DFT results

## NiPtSi2 (Pmc2_1)
r²SCAN results
incompressibility: 187 GPa

## ScCuIn2 (Cmcm)
r2SCAN+rVV10 results
incompressibility: 89 GPa

## Ca6AuIn2 (P4_2/mnm)
r²SCAN results
atomic volume: 31.1 Å³/atom

## Ca3SiO (Pnma), As interstitial defect (As_i)
a hydrogen-like model (on r2SCAN's band mass) results
remark: a hydrogen-like estimate
defect acceptor level above the valence band edge: 0.00 eV
deepest defect level measured from the nearest band edge: 0.00 eV

## YMn2O5 (Pbam)
HSE06 results
maximum local moment m_max: 3.25 Bohr magnetons
magnetic polarization J: 0.00 T
energy change from FM to the most stable non-FM ordering: -15 meV per magnetic atom
observed: YMn2O5 (phase not stated): ordered moment = 2.78 μB (for Mn, 4.2 K, Mn4+ site, helical order, neutron diffraction)

## matlockite-type BaIF
r2SCAN+rVV10 results
calculated density: 5.50 g cm⁻³
energy relative to competing phases: -72 meV/atom
cohesive energy: 4.76 eV/atom
observed: BaIF (P4/nmm): density = 5.45 g/cm³ (Eu-doped)

## K2ZnGeTe4 (I-42m)
r2SCAN+rVV10 results
atomic volume: 31.4 Å³/atom

## Ba5Ga6O14 (Cmc2_1), native O interstitial (O_i)
r²SCAN results
change in cell volume induced by one extra oxygen atom: -2.3 Å^3
change in total magnetization of the cell upon insertion of one O atom: 0.00 Bohr magnetons

## Bi3O2S3 (I4/mmm), H interstitial defect (H_i)
a hydrogen-like model (on r2SCAN+rVV10's band mass) results
remark: a hydrogen-like estimate
deepest defect level measured from the nearest band edge: 0.00 eV
E_C − E_D: 0.00 eV

## CaMnTeO6 (P312)
r2SCAN+U results
maximum local moment m_max: 2.61 Bohr magnetons
magnetic polarization J: 0.00 T
energy change from FM to the most stable non-FM ordering: -1 meV per magnetic atom

## Ti4In2ON (P-3m1)
r²SCAN results
atomic volume: 14.3 Å³/atom

## K2TiTeO6 (R3)
r2SCAN+rVV10 results
G: 37 GPa
Young's modulus: 98 GPa

## Zr2InN (P6_3/mmc)
r²SCAN results
calculated E_g: 0.00 eV

## Bi4ZnO9 (P2/c)
HSE06 results
calculated minimum direct band gap: 2.60 eV
calculated E_g (with SOC): 2.56 eV
calculated density: 8.63 g cm⁻³
energy relative to competing phases: 86 meV/atom

## Si2S (Cmcm)
HSE06 results
calculated minimum direct band gap: 0.68 eV

## Sc2Se2S (C2/m), Cu interstitial defect (Cu_i)
a hydrogen-like model (on r2SCAN's band mass) results
remark: a hydrogen-like estimate
E_C − E_D: 0.01 eV
deepest defect level measured from the nearest band edge: 0.01 eV